DFT results

r2SCAN+rVV10 run on NbSi2P4 (0001) surface [R3m] finished: γ_surf = 0.17 J/m2
r²SCAN run on Tc2GaAlGeSi [P4mm], (001) surface (remark: may be polar) finished: γ_surf = 1.86 J/m2